{"compound": "ZrPdSb", "space_group": "Pnma", "system": "(001) surface, 11.9 Å film", "method": "mBEEF", "workfunction [eV]": 3.81}
{"compound": "(001)-oriented Sc2W2C3 surface", "space_group": "C2/m", "system": "film thickness 5.2 Å", "method": "GGA-PBEsol", "workfunction [eV]": 4.56}
{"compound": "(001)-oriented Sc2Zr2N3 surface", "space_group": "C2/m", "system": "film thickness 10.9 Å", "method": "HISS+SOC", "workfunction [eV]": 3.50}
{"compound": "Ti4Nb3Pt2", "system": "thin film exposing the (10-10) face, thickness: approx. 8 Å, indexing: ordered cell", "method": "HSE06 hybrid DFT", "remark": "doubtful: this k-mesh is coarse for a metal", "workfunction [eV]": 3.82}
{"compound": "(110)-oriented Ta5W3 surface", "space_group": "P4/mmm", "system": "film thickness 6.8 Å", "method": "GGA-PBEsol", "workfunction [eV]": 4.88}
{"compound": "Sr3Al2Ge2", "system": "thin film exposing the (010) face, thickness ≈ 7 Å", "method": "SOGGA", "workfunction [eV]": 3.28}
{"compound": "(11-20)-oriented Pt3Ag surface", "space_group": "R-3m", "system": "film thickness 8.3 Å", "method": "v2-sregTM", "workfunction [eV]": 4.96}
{"compound": "(001)-oriented SrMgAu surface", "space_group": "Pnma", "system": "film thickness 13.4 Å", "method": "DFT-LDA", "workfunction [eV]": 1.79}